Crystal  Case  Theory  Remark  Result
O–O-preserving pathway for Nb–N cleavage by H2O2(aq) in a NbO(OH)2-NHNbO(OH)2 cluster representing the oxidized surface of niobium nitride  plus 3 explicit H2O, etchant conc. 1 M, route beginning with attachment of the incoming group to the metal  r2SCAN-D4/SMD//B3LYP-D4  this method missed its lab check; no saddle was found, so a constrained structure stands in for it; in ωB97M-V/SMD it lies below a neighboring minimum, so is no barrier from that side; includes the metal's uptake of water; the metal may hold too few waters; forms with a further bridge, which can be much lower, were left out  Gibbs energy ΔG of the Nb–N bond-breaking transition state TS3 at 25 °C referenced to infinitely separated reactants -52.4 kJ mol⁻¹
Si-H bond cleavage in SiH2(GeH3)-H (SiGe cluster model) by aqueous OH⁻  3 additional explicit water molecules, 1 M etchant, associative mechanism  DLPNO-CCSD(T)/CBS//B3LYP-D4 plus ωB97M-V/SMD solvation  this method missed its lab check; in ωB97M-V/SMD it lies below a neighboring minimum, so is no barrier from that side  Gibbs free energy of TS3 (H transfer) relative to the separated reactants at 25 °C 58.7 kJ mol⁻¹
aqueous cleavage of the Sn-O bond of Sn(CH3)(OH)2-OSn(OH)2CH3 (a cluster model of a tin-oxo resist) by two HF  with 3 extra waters treated explicitly, 1 mol L⁻¹ preassembled etchant, metal first coordinates the incoming group  r2SCAN-D4/SMD//B3LYP-D4  this method missed its lab check; no saddle was found, so a constrained structure stands in for it; includes the metal's uptake of water; the metal may hold too few waters; forms with a further bridge, which can be much lower, were left out  Gibbs free energy of TS3 (Sn-F bond formation) relative to the separated reactants at 25 °C -28.9 kJ mol⁻¹
splitting of SiH2(OH)-Si(SiH3)(GeH3)2 (a cluster standing in for SiGe) at its Si-Si bond by HF in water  3 additional explicit water molecules, 1 M etchant, associative mechanism  LC-ωPBE-D3(BJ)/SMD//B3LYP-D4  this method missed its lab check; in ωB97M-V/SMD it lies below a neighboring minimum, so is no barrier from that side  Gibbs free energy of TS3 (H transfer) relative to the separated reactants at 25 °C 64.7 kJ mol⁻¹
Si-H bond cleavage in Si(GeH3)2(SiH3)-H (SiGe cluster model) by aqueous OH⁻  3 additional explicit water molecules, 1 M etchant, associative mechanism  r2SCAN-D4/SMD//B3LYP-D4  this method missed its lab check; in ωB97M-V/SMD it lies below a neighboring minimum, so is no barrier from that side  Gibbs free energy of TS3 (H transfer) relative to the separated reactants at 25 °C 45.9 kJ mol⁻¹
Si–C cleavage reaction of Si(OH)3-CH2SiH3 (a cluster modeling SiC or SiCO) with HF in water  1 M etchant, +3 explicit H2O, dissociative route  ωB97M-V/C-PCM//B3LYP-D4  this method missed its lab check; no saddle was found, so a constrained structure stands in for it  Gibbs free energy at 25 °C of the 3rd activated complex (Si-F bond making plus 3 hydrogen transfers) minus that of the isolated reactants 144.7 kJ mol⁻¹
HF2⁻-mediated Y–O bond scission in the Y2O3 model cluster YF2(H2O)-OY(OH)2(H2O) in water  plus 3 explicit H2O, etchant conc. 1 M, route beginning with attachment of the incoming group to the metal  LC-ωPBE-D3(BJ)/SMD//B3LYP-D4  this method missed its lab check; in ωB97M-V/SMD it lies below a neighboring minimum, so is no barrier from that side; includes the metal's uptake of water; the metal may hold too few waters; forms with a further bridge, which can be much lower, were left out  Gibbs energy ΔG of the Y–O bond-breaking transition state TS3 at 25 °C referenced to infinitely separated reactants -92.6 kJ mol⁻¹
Si-N bond scission by aqueous H3PO4 in Si(NH2)3-NH2 (a model cluster for Si3N4)  3 additional explicit water molecules, 1 M etchant, associative mechanism  ωB97M-V/C-PCM//B3LYP-D4  this method missed its lab check  Gibbs free energy of TS3 (Si-O bond formation) relative to the separated reactants at 25 °C -22.1 kJ mol⁻¹; Gibbs free energy of the fourth intermediate (adduct) relative to the separated reactants at 25 °C -55.8 kJ mol⁻¹; ΔG‡ of TS4 (Si–N bond scission) measured from the separated reactants at 25 °C -31.9 kJ mol⁻¹; relative Gibbs energy of the post-reaction complex (25 °C, separated reactants as zero) -66.8 kJ mol⁻¹
Ge–Cl bond cleavage in Ge(OH)3-Cl by HF in aqueous solution  3 additional explicit water molecules, 1 M etchant, associative mechanism  LC-ωPBE-D3(BJ)/SMD//B3LYP-D4  this method missed its lab check; in ωB97M-V/SMD it lies below a neighboring minimum, so is no barrier from that side  G(TS3, Ge-Cl breaking + H transfer) − G(separated reactants) at 25 °C 20.1 kJ mol⁻¹
aqueous cleavage of the Hf-O bond of Hf(OH)3-OHf(OH)3 (a cluster model of HfO2) by oxalic acid  plus 3 explicit H2O, etchant conc. 1 M, route beginning with attachment of the incoming group to the metal  r2SCAN-D4/SMD//B3LYP-D4  this method missed its lab check; no saddle was found, so a constrained structure stands in for it; includes the metal's uptake of water; the metal may hold too few waters; forms with a further bridge, which can be much lower, were left out  Gibbs energy ΔG of the Hf–O bond-breaking transition state TS3 at 25 °C referenced to infinitely separated reactants -89.4 kJ mol⁻¹
aqueous cleavage of the Si-O bond of Si(OH)-O at a corner of the prism Si6O9, on the edge between its two triangles, whose other corners bear H (a cluster model of SiO2) by HF2⁻  3 additional explicit water molecules, 1 M etchant, associative mechanism  ωB97M-V/C-PCM//B3LYP-D4  this method missed its lab check; in ωB97M-V/SMD it lies below a neighboring minimum, so is no barrier from that side  G(TS3, Si-O breaking + H transfer) − G(separated reactants) at 25 °C 46.2 kJ mol⁻¹
aqueous cleavage of the Si-O bond of Si(C3H7)(OH)2-OSiH3 (a cluster model of a low-k film or a silane's monolayer) by HF with H3O⁺  associative mechanism, 3 additional explicit waters, preformed etchant complex at 1 mol/L  r2SCAN-D4/SMD//B3LYP-D4  this method missed its lab check; in ωB97M-V/SMD it lies below a neighboring minimum, so is no barrier from that side  Gibbs energy ΔG of the Si–O bond-breaking transition state TS3 at 25 °C referenced to infinitely separated reactants 53.0 kJ mol⁻¹
NH3-assisted oxidation by H2O2 in water of the Ge-Si bond in a GeH2(SiH3)-SiH3 cluster representing SiGe  3 additional explicit water molecules, 1 M preassociated etchant, stepwise oxidation  ωB97M-V/C-PCM//B3LYP-D4  this method missed its lab check; the vibrations don't confirm a saddle  Gibbs energy of the third transition state relative to the separated reactants (Ge-O forms, O-O breaks and 2 H transfers, 25 °C) 85.1 kJ/mol
the aqueous cleavage of the Si-N bond of SiF-NH at a corner of the cage Si4(NH)6, whose other corners bear H (a cluster model of silicon nitride) by F⁻  3 further explicit waters, etchant at 1 mol/L, associative path  ωB97M-V/SMD//B3LYP-D4  this method missed its lab check; in ωB97M-V/SMD it lies below a neighboring minimum, so is no barrier from that side  Gibbs energy ΔG of the Si–N bond-breaking transition state TS3 at 25 °C referenced to infinitely separated reactants 38.8 kJ mol⁻¹
H3PO4-assisted hydrolysis of the Si–O bond in the SiO2 cluster model Si(OH)F2-OSiH3 in aqueous solution  3 additional explicit water molecules, 1 M etchant, associative mechanism  PBE0-D3(BJ)/SMD//B3LYP-D4  this method missed its lab check; in ωB97M-V/SMD it lies below a neighboring minimum, so is no barrier from that side  Gibbs free energy of TS3 (H transfer) relative to the separated reactants at 25 °C 31.1 kJ mol⁻¹
aqueous Ge-O scission with H2O2 as the etching species (no O-O cleavage, Ge(OH)3-OGeH3 cluster for GeO2)  3 additional explicit water molecules, 1 M etchant, associative mechanism  r2SCAN-D4/SMD//B3LYP-D4  this method missed its lab check; in ωB97M-V/SMD it lies below a neighboring minimum, so is no barrier from that side  Gibbs free energy of TS3 (H transfer) relative to the separated reactants at 25 °C 32.9 kJ mol⁻¹
F⁻-induced Si–N bond scission in Si(NH2)2F-NH2 (a cluster representing silicon nitride) in water  3 additional explicit water molecules, 1 M etchant, associative mechanism  ωB97M-V/C-PCM//B3LYP-D4  this method missed its lab check  Gibbs free energy of TS3 (Si-F bond formation) relative to the separated reactants at 25 °C 78.3 kJ mol⁻¹; Gibbs free energy of the fourth intermediate (adduct) relative to the separated reactants at 25 °C 39.2 kJ mol⁻¹; ΔG‡ of TS4 (Si–N bond scission) measured from the separated reactants at 25 °C 37.1 kJ mol⁻¹; relative Gibbs energy of the post-reaction complex (25 °C, separated reactants as zero) -33.5 kJ mol⁻¹
the aqueous cleavage of the Si-Si bond of Si(SiH3)F2-SiH3 (a cluster model of silicon) by water (helped by F⁻)  3 further explicit waters, etchant at 1 mol/L, associative path  r2SCAN-D4/SMD//B3LYP-D4  this method missed its lab check; in ωB97M-V/SMD it lies below a neighboring minimum, so is no barrier from that side  Gibbs free energy of TS3 (H transfer) relative to the separated reactants at 25 °C 29.3 kJ mol⁻¹
Si-O cleavage by aqueous HF/H3PO4 in a SiF3-OSi(OH)3 cluster representing SiO2  associative mechanism, 3 additional explicit waters, preformed etchant complex at 1 mol/L  ωB97M-V/SMD//B3LYP-D4  this method missed its lab check; in ωB97M-V/SMD it lies below a neighboring minimum, so is no barrier from that side  Gibbs free energy of TS3 (H transfer) relative to the separated reactants at 25 °C 8.1 kJ mol⁻¹; fourth transition-state free energy with respect to infinitely separated reactants (hydrogen transfer, 25 °C) 22.1 kJ mol⁻¹
the aqueous cleavage of the In-Sb bond of In(OH)2(H2O)-SbH2 (a cluster model of InSb) by HCl  3 further explicit waters, etchant at 1 mol/L, its parts already together, a path on which the metal first binds the new group  ωB97M-V/C-PCM//B3LYP-D4  this method missed its lab check; the vibrations don't confirm a saddle; includes the metal's uptake of water; the metal may hold too few waters  Gibbs energy ΔG of the In–Sb bond-breaking transition state TS3 at 25 °C referenced to infinitely separated reactants -4.2 kJ mol⁻¹
Si–N hydrolysis of SiH3-NHSiH3 (H-rich nitride/polysilazane cluster model) in pure water  in neat water with 3 additional explicit waters, associative route  DLPNO-CCSD(T)/CBS//B3LYP-D4 plus ωB97M-V/SMD solvation  this method missed its lab check; a structure keeps a stray imaginary mode  Gibbs energy of the third transition state relative to the separated reactants (Si-N breaks and Si-O breaks, 25 °C) 96.0 kJ/mol
the aqueous cleavage of the Ga-O bond of Ga(OH)2(H2O)-OIn(OH)2(H2O) (a cluster model of an oxide of In, Ga, Zn or Sn, such as IGZO or ITO) by HF with H3O⁺  3 further explicit waters, etchant at 1 mol/L, its parts already together, a path on which the metal first binds the new group  ωB97M-V/SMD//B3LYP-D4  this method missed its lab check; in ωB97M-V/SMD it lies below a neighboring minimum, so is no barrier from that side; includes the metal's uptake of water; the metal may hold too few waters; forms with a further bridge, which can be much lower, were left out  G(TS3, Ga-O breaking + H transfer) − G(separated reactants) at 25 °C -71.2 kJ mol⁻¹
splitting of Si(OH)2F-OSi(OH)3 (model cluster for SiO2) at its Si–O bond by aqueous HF with two etchant molecules taking part  associative mechanism, 3 additional explicit waters, preformed etchant complex at 1 mol/L  ωB97M-V/SMD//B3LYP-D4  this method missed its lab check; in ωB97M-V/SMD it lies below a neighboring minimum, so is no barrier from that side  Gibbs energy ΔG of the Si–O bond-breaking transition state TS3 at 25 °C referenced to infinitely separated reactants 38.1 kJ mol⁻¹
the aqueous cleavage of the Si-O bond of Si(OH)2-O in the ring Si(OH)2O(SiH2O)3 (a cluster model of SiO2) by H3PO4  3 further explicit waters, etchant at 1 mol/L, associative path  ωB97M-V/SMD//B3LYP-D4  this method missed its lab check; in ωB97M-V/SMD it lies below a neighboring minimum, so is no barrier from that side  Gibbs energy ΔG of the Si–O bond-breaking transition state TS3 at 25 °C referenced to infinitely separated reactants 59.1 kJ mol⁻¹
the aqueous cleavage of the Si-N bond of Si(OH)F2-NHSiH3 (a cluster model of silicon nitride) by HF  3 further explicit waters, etchant at 1 mol/L, associative path  r2SCAN-D4/SMD//B3LYP-D4  this method missed its lab check; no saddle was found, so a constrained structure stands in for it  Gibbs energy ΔG of the Si–N bond-breaking transition state TS3 at 25 °C referenced to infinitely separated reactants -11.3 kJ mol⁻¹
aqueous cleavage of the Si-O bond of SiF3-OSO2OH (a cluster model of SiO2 in sulfuric acid) by water (helped by H3PO4)  3 additional explicit water molecules, 1 M etchant, associative mechanism  ωB97M-V/C-PCM//B3LYP-D4  this method missed its lab check; in ωB97M-V/SMD it lies below a neighboring minimum, so is no barrier from that side  Gibbs free energy of TS3 (H transfer) relative to the separated reactants at 25 °C -39.4 kJ mol⁻¹
reaction of H3O⁺(aq) with the SiO2 model cluster Si(OH)3-OSi(OH)3 that hydrolyzes the Si–O bond  4 additional explicit water molecules, 1 M etchant, associative mechanism  ωB97M-V/SMD//B3LYP-D4  this method missed its lab check; in ωB97M-V/SMD it lies below a neighboring minimum, so is no barrier from that side; a structure keeps a stray imaginary mode; probably too high, as the hydronium must stay beside the bond  Gibbs free energy of TS3 (H transfer) relative to the separated reactants at 25 °C 75.0 kJ mol⁻¹
wet-etch step in which aqueous OH⁻ breaks the Si-H bond of the silicon model cluster SiH(SiH3)2-H  3 additional explicit water molecules, 1 M etchant, associative mechanism  DLPNO-CCSD(T)/CBS//B3LYP-D4 plus ωB97M-V/SMD solvation  this method missed its lab check; in ωB97M-V/SMD it lies below a neighboring minimum, so is no barrier from that side  Gibbs free energy of TS3 (H transfer) relative to the separated reactants at 25 °C 62.4 kJ mol⁻¹
F⁻-induced Si–N bond scission in Si(NH2)F2-NH2 (a cluster representing silicon nitride) in water  3 additional explicit water molecules, 1 M etchant, associative mechanism  r2SCAN-D4/SMD//B3LYP-D4  this method missed its lab check; in ωB97M-V/SMD it lies below a neighboring minimum, so is no barrier from that side  TS3 Gibbs energy vs. free reactants (2 H transfers, 25 °C) 10.0 kJ mol⁻¹
Si-N bond scission by aqueous H3PO4 in Si(NH2)3-NHSi(OH)3 (a model cluster for Si3N4)  3 additional explicit water molecules, 1 M etchant, associative mechanism  ωB97M-V/C-PCM//B3LYP-D4  this method missed its lab check; in ωB97M-V/SMD it lies below a neighboring minimum, so is no barrier from that side  Gibbs free energy of TS3 (H transfer) relative to the separated reactants at 25 °C -39.3 kJ mol⁻¹
Si-O bond-breaking step in wet etching of low-k SiCOH (modeled by the Si(CH3)(OH)2-OH cluster) by aqueous HF2⁻  3 additional explicit water molecules, 1 M etchant, associative mechanism  ωB97M-V/SMD//B3LYP-D4  this method missed its lab check  Gibbs energy ΔG of the Si–O bond-breaking transition state TS3 at 25 °C referenced to infinitely separated reactants 38.4 kJ mol⁻¹; relative Gibbs energy of the post-reaction complex (25 °C, separated reactants as zero) 2.6 kJ mol⁻¹
the aqueous cleavage of the Si-H bond of Si(GeH3)3-H (a cluster model of SiGe) by OH⁻  3 further explicit waters, etchant at 1 mol/L, associative path  PBE0-D3(BJ)/SMD//B3LYP-D4  this method missed its lab check; in ωB97M-V/SMD it lies below a neighboring minimum, so is no barrier from that side  Gibbs free energy of TS3 (H transfer) relative to the separated reactants at 25 °C 57.6 kJ mol⁻¹